First-principles data

Calculations on tetrakis(dimethylamido)hafnium adsorbed on a full inhibitor layer of benzenethiol (bound by PhSH → C6H5* + S* + ½ H2; 1.9 per nm²) on bare Ru(0001) (1.57 nm² cell) with transition-state theory on optB88-vdW//r²SCAN+rVV10 (remark: not checked against measurements; with estimated vibrations) yield a Arrhenius activation energy of molecular desorption (250 °C) of 0.91 eV, a log10 of the rate constant of molecular desorption in s⁻¹ (150 °C) of 8.2, a log10 of the rate constant of molecular desorption in s⁻¹ (250 °C) of 10.3 and a log10 of the rate constant of molecular desorption in s⁻¹ (350 °C) of 11.7.
Calculations on tetrakis(tert-butoxo)hafnium adsorbed on a full inhibitor layer of aniline (bound by aniline + OH* → C6H6N* + H2O; 4.2 per nm²) on amorphous HfO2 with 6.7 OH per nm² (1.19 nm² cell) with transition-state theory on optB88-vdW//r²SCAN+rVV10 (remark: not checked against measurements; crowded by its periodic images; one patch of a glass that a learned potential made; with estimated vibrations) yield a Arrhenius activation energy of molecular desorption (250 °C) of 1.30 eV, a log10 of the rate constant of molecular desorption in s⁻¹ (150 °C) of 5.3, a log10 of the rate constant of molecular desorption in s⁻¹ (250 °C) of 8.3 and a log10 of the rate constant of molecular desorption in s⁻¹ (350 °C) of 10.3.
Calculations on bis(ethylcyclopentadienyl)ruthenium adsorbed on a full inhibitor layer of acetic acid (bound by AcOH + OH* → C2H3O2* + H2O; 3.4 per nm²) on OH-terminated amorphous SiO2 (4.1 OH nm⁻²) (1.45 nm² surface unit cell) with transition-state theory on r²SCAN+rVV10 (remark: not checked against measurements; one patch of a glass that a learned potential made; the slab has a lower form; with estimated vibrations) yield a Arrhenius activation energy of molecular desorption (250 °C) of 0.70 eV, a log10 of the prefactor of molecular desorption in s⁻¹ (250 °C) of 18.2, a log10 of the rate constant of molecular desorption in s⁻¹ (150 °C) of 9.9, a log10 of the rate constant of molecular desorption in s⁻¹ (250 °C) of 11.5 and a log10 of the rate constant of molecular desorption in s⁻¹ (350 °C) of 12.6.
Calculations on (cyclopentadienyl)tris(dimethylamido)hafnium adsorbed on a full inhibitor layer of aniline (bound by aniline → C6H6N* + ½ H2; 2.0 per nm²), less one molecule per cell, on clean W(110) (1.48 nm² surface unit cell) with transition-state theory on optB88-vdW//r²SCAN+rVV10 (remark: not checked against measurements; with estimated vibrations) yield a Arrhenius activation energy of molecular desorption (250 °C) of 2.00 eV, a log10 of the rate constant of molecular desorption in s⁻¹ (150 °C) of 0.2, a log10 of the rate constant of molecular desorption in s⁻¹ (250 °C) of 4.8 and a log10 of the rate constant of molecular desorption in s⁻¹ (350 °C) of 7.8.
With transition-state theory on HSE06-D3(BJ)//r²SCAN+rVV10, we obtain for RuO4 adsorbed on a full inhibitor layer of octylphosphonic acid (bound by OctPO3H2 + NH2* → PC8H18O3* + NH3; 4.3 per nm²), less one molecule per cell, on amorphous Si3N4 with 4.3 NH2 and 4.3 NH per nm² (1.16 nm² cell) (remark: not checked against measurements; one patch of a glass that a learned potential made; the reference layer relaxed to a lower form; the slab has a lower form; with estimated vibrations) a Arrhenius activation energy of molecular desorption (250 °C) of 0.26 eV, a log10 of the rate constant of molecular desorption in s⁻¹ (150 °C) of 12.3 and a log10 of the rate constant of molecular desorption in s⁻¹ (250 °C) of 12.9.
Calculations on HfCl4 adsorbed on a full inhibitor layer of aniline (bound by aniline → C6H6N* + ½ H2; 2.6 per nm²) on clean Mo(110) (1.54 nm² surface unit cell) with transition-state theory on optB88-vdW//r²SCAN+rVV10 (remark: not checked against measurements; with estimated vibrations) yield a Arrhenius activation energy of molecular desorption (250 °C) of 0.58 eV, a log10 of the rate constant of molecular desorption in s⁻¹ (150 °C) of 10.2, a log10 of the rate constant of molecular desorption in s⁻¹ (250 °C) of 11.5 and a log10 of the rate constant of molecular desorption in s⁻¹ (350 °C) of 12.4.
Calculations on butyltrihydroxysilane adsorbed on bare Cu(111) (0.88 nm² cell) with transition-state theory on optB88-vdW//r²SCAN+rVV10 (remark: not checked against measurements; crowded by its periodic images) yield a Arrhenius activation energy of molecular desorption (250 °C) of 0.94 eV, a log10 of the rate constant of molecular desorption in s⁻¹ (150 °C) of 6.9, a log10 of the rate constant of molecular desorption in s⁻¹ (250 °C) of 9.1, a log10 of the rate constant of molecular desorption in s⁻¹ (350 °C) of 10.5 and a log10 of the rate constant of molecular desorption in s⁻¹ (450 °C) of 11.5.
Calculations on bis(cyclopentadienyl)ruthenium adsorbed on a full inhibitor layer of butanal (bound by butanal → C4H7O* + ½ H2; 5.6 per nm²), less one molecule per cell, on bare TiN(100) (1.78 nm² cell) with transition-state theory on optB88-vdW//r²SCAN+rVV10 (remark: not checked against measurements; with estimated vibrations) yield a Arrhenius activation energy of molecular desorption (250 °C) of 0.64 eV, a log10 of the rate constant of molecular desorption in s⁻¹ (150 °C) of 8.6, a log10 of the rate constant of molecular desorption in s⁻¹ (250 °C) of 10.1 and a log10 of the rate constant of molecular desorption in s⁻¹ (350 °C) of 11.1.
Calculations on tricarbonyl(cycloheptatriene)molybdenum adsorbed on a full inhibitor layer of acetylacetone (enol) (bound by Hacac + OH* → C5H7O2* + H2O; 3.6 per nm²), less one molecule per cell, on OH-terminated amorphous Al2O3 (7.2 OH nm⁻²) (1.11 nm² surface unit cell) with transition-state theory on optB88-vdW//r²SCAN+rVV10 (remark: not checked against measurements; one patch of a glass that a learned potential made; the slab has a lower form; with estimated vibrations) yield a Arrhenius activation energy of molecular desorption (250 °C) of 0.78 eV, a log10 of the rate constant of molecular desorption in s⁻¹ (150 °C) of 8.6, a log10 of the rate constant of molecular desorption in s⁻¹ (250 °C) of 10.4 and a log10 of the rate constant of molecular desorption in s⁻¹ (350 °C) of 11.6.